First-principles data

clean Cu(111) single-crystal surface, ordered monolayer of the phosphonic acid C12H27O3P (R-PO(OH)2 → RPO3H* + ½ H2, R = dodecyl), 4.55 molecules per nm², 1 per cell | optB88-vdW on rev-vdW-DF2 geometries (remark: not checked against measurements; noisy by about 0.05 eV) | bare-substrate work function: 5.06 eV